{"formula": "BaLiP₂Sc", "sg": "I4̄m2", "xc": "DFT-PBEsol", "m_h* (harmonic average over directions) [m₀]": 0.609, "Voigt–Reuss–Hill shear modulus [GPa]": 28.22, "Young's modulus (Voigt–Reuss–Hill average) [GPa]": 70.98, "c11 [GPa]": 104.4, "c12 [GPa]": 20.89}
{"formula": "Cl₄HgTi₂", "sg": "C2/m", "xc": "rVV10", "remark": "doubtful: the gap is so narrow that the bands may be inverted", "m_h* (harmonic average over directions) [m₀]": 1.381}
{"formula": "Mg2HgZnSe4", "sg": "P-4m2", "xc": "DFT-PBEsol", "m_h* (harmonic average over directions) [m₀]": 0.290, "Voigt–Reuss–Hill shear modulus [GPa]": 16.69, "Young's modulus (Voigt–Reuss–Hill average) [GPa]": 45.25, "c11 [GPa]": 80.68, "c12 [GPa]": 30.49}
{"formula": "Na2MnSnI6", "sg": "R3", "xc": "HISS", "m_h* (harmonic average over directions) [m₀]": 0.712, "Voigt–Reuss–Hill shear modulus [GPa]": 7.70, "Young's modulus (Voigt–Reuss–Hill average) [GPa]": 20.43, "c11 [GPa]": 28.96, "c12 [GPa]": 13.69, "c13 [GPa]": 15.35}
{"formula": "AcKSe₄Sn₂", "sg": "I4/mmm", "xc": "DFT-r2SCAN", "m_h* (harmonic average over directions) [m₀]": 0.081}
{"formula": "SrAg2SiS4", "sg": "I222", "xc": "DFT-r2SCAN", "m_h* (harmonic average over directions) [m₀]": 0.426, "Voigt–Reuss–Hill shear modulus [GPa]": 19.63, "Young's modulus (Voigt–Reuss–Hill average) [GPa]": 52.23, "VRH Poisson's ratio": 0.330, "longitudinal acoustic velocity (polycrystalline average) [km/s]": 4.226}
{"formula": "AgBr₄Li₃", "sg": "I4̄2m", "xc": "r²SCAN+SOC", "m_h* (harmonic average over directions) [m₀]": 1.447}
{"formula": "C₃Ca₃Se", "sg": "Cmmm", "xc": "vdW-DF-C09", "m_h* (harmonic average over directions) [m₀]": 0.790}
{"formula": "Mg₅S₂Se₃TeZn", "sg": "P1", "xc": "GLLB-SC", "m_h* (harmonic average over directions) [m₀]": 0.752}
{"formula": "CdH₆IrLi", "sg": "F4̄3m", "xc": "DFT-r2SCAN", "m_h* (harmonic average over directions) [m₀]": 0.783}
{"formula": "Bi6WO12", "sg": "R-3", "xc": "DFT-PBEsol", "m_h* (harmonic average over directions) [m₀]": 1.059, "Voigt–Reuss–Hill shear modulus [GPa]": 32.36, "Young's modulus (Voigt–Reuss–Hill average) [GPa]": 86.73, "c11 [GPa]": 129.2, "c12 [GPa]": 66.36}
{"formula": "Ca₅O₆Sr", "sg": "C2/m", "xc": "v2-sregTM", "m_h* (harmonic average over directions) [m₀]": 0.862}